{"compound": "trigonal HgAsP", "space_group": "P3m1, No. 156", "system": "Pb-for-P substitution (Pb_P), substitution level 1/9", "method": "rVV10", "average DOS within approximately ±0.4 eV of the Fermi level [states/eV per atom]": 0.171}
{"compound": "trigonal ordered Ta0.5Nb0.5WCo4", "space_group": "P3m1, No. 156", "method": "r²SCAN+rVV10", "average DOS within approximately ±0.4 eV of the Fermi level [states/eV per atom]": 1.390}
{"compound": "Pd6Ge2S", "space_group": "P-62m", "method": "LDA", "average DOS within approximately ±0.4 eV of the Fermi level [states/eV per atom]": 0.366}
{"compound": "monoclinic TiMo3S7Se", "space_group": "Pm, No. 6", "system": "As-for-S substitution (As_S) (site 6 of 7), substitution level 1/28", "method": "vdW-DF2", "average DOS within approximately ±0.4 eV of the Fermi level [states/eV per atom]": 0.334}
{"compound": "Hf4TaSSe9", "space_group": "P1", "system": "neutral Hf vacancy (site 2 of 4), 30-atom cell", "method": "r²SCAN+D3(BJ)", "remark": "doubtful: the cell, or its vacuum, may be too small for this result", "average DOS within approximately ±0.4 eV of the Fermi level [states/eV per atom]": 0.107}
{"compound": "orthorhombic Ta5NbMo6", "space_group": "Immm, No. 71", "system": "neutral interstitial B atom (B_i), supercell size: 24 atoms", "method": "HSE06", "average DOS within approximately ±0.4 eV of the Fermi level [states/eV per atom]": 0.540}
{"compound": "Zr2PdGe2", "space_group": "C2/m", "method": "vdW-DF-C09", "average DOS within approximately ±0.4 eV of the Fermi level [states/eV per atom]": 0.490}
{"compound": "tetragonal aluminium", "space_group": "I4/mmm, No. 139", "method": "PBEsol", "remark": "doubtful", "average DOS within approximately ±0.4 eV of the Fermi level [states/eV per atom]": 0.387}
{"compound": "tetragonal NiHfP2", "space_group": "P4/nmm, No. 129", "method": "HSE03", "average DOS within approximately ±0.4 eV of the Fermi level [states/eV per atom]": 0.286}
{"compound": "trigonal MoVSe2Te2", "space_group": "P3m1, No. 156", "method": "HSE06", "average DOS within approximately ±0.4 eV of the Fermi level [states/eV per atom]": 0.092, "spin polarization near the Fermi level [%]": 72.01, "largest atomic spin magnetic moment [μ_B]": 1.310}
{"compound": "ScPt2Si2", "space_group": "P4/nmm", "system": "Ti substituting for Sc, 1 in 8", "method": "r²SCAN", "average DOS within approximately ±0.4 eV of the Fermi level [states/eV per atom]": 0.407}
{"compound": "trigonal Nb2MoSe2Te4", "space_group": "P3m1, No. 156", "system": "Sb-for-Te substitution (Sb_Te) (site 3 of 4), substitution level 1/16", "method": "r²SCAN+rVV10", "remark": "doubtful: the cells may differ in a second way, such as a distortion that only some of them made, so their differences needn't come from the stated change", "average DOS within approximately ±0.4 eV of the Fermi level [states/eV per atom]": 0.575}
{"compound": "cubic NbSi", "space_group": "P2_13, No. 198", "system": "Ta-for-Nb substitution (Ta_Nb), substitution level 1/16", "method": "PBEsol", "average DOS within approximately ±0.4 eV of the Fermi level [states/eV per atom]": 0.501}
{"compound": "211 MAX phase Ti2AlC", "system": "Pt-for-Ti substitution (Pt_Ti), 25% Pt doping", "method": "HSE06", "average DOS within approximately ±0.4 eV of the Fermi level [states/eV per atom]": 0.357}
{"compound": "trigonal Y3Sb2S", "space_group": "P-3m1, No. 164", "system": "Sn-for-Sb substitution (Sn_Sb), substitution level 1/8", "method": "N12", "average DOS within approximately ±0.4 eV of the Fermi level [states/eV per atom]": 0.325}
{"compound": "triclinic Sn3Ge5Si6", "space_group": "P1, No. 1", "system": "Ga-for-Sn substitution (Ga_Sn) (next to 1 Ge, 1 Si and 2 Sn), substitution level 1/6", "method": "PBEsol", "average DOS within approximately ±0.4 eV of the Fermi level [states/eV per atom]": 0.099}